Computed values

Compound & Space group & Theory & Result & experiment \\
\hline
InNb$_2$CTe$_2$ & P$\bar{3}$m1, trigonal & r2SCAN meta-GGA & density 7.35 g/cm³; energy above competing phases 123 meV/atom; cohesive energy 5.03 eV/atom; states at Fermi level 0.33 per eV per atom & - \\
phosphorus pentachloride & C2/m, monoclinic & r2SCAN+D4 & density 2.28 g/cm³; energy above competing phases -80 meV/atom & PCl5 (phase not stated): density 2.205 g/cm³ (194 K) \\
NbMn2Co4Ge & P4/mmm & r2SCAN meta-GGA & density 8.53 g/cm³; cohesive energy 4.68 eV/atom; states at Fermi level 0.24 per eV per atom & - \\
LuZr$_2$N$_2$ & Immm, orthorhombic & r2SCAN meta-GGA & density 8.37 g/cm³; cohesive energy 6.63 eV/atom; states at Fermi level 0.50 per eV per atom & - \\
LiCaF3 & R3c & r2SCAN meta-GGA & density 3.02 g/cm³; energy above competing phases 78 meV/atom; cohesive energy 5.00 eV/atom & - \\
TiHg & P4/mmm, tetragonal & r2SCAN meta-GGA & density 11.09 g/cm³; energy above competing phases -31 meV/atom; cohesive energy 2.70 eV/atom; states at Fermi level 0.67 per eV per atom & - \\
SbI$_3$Cl$_8$ & P$\bar{1}$, triclinic & r2SCAN+rVV10 & density 3.50 g/cm³; energy above competing phases -14 meV/atom; cohesive energy 2.07 eV/atom & - \\
MgNiSn & P4$_2$/mnm, tetragonal & r2SCAN meta-GGA & density 6.17 g/cm³; cohesive energy 3.42 eV/atom; states at Fermi level 0.44 per eV per atom & - \\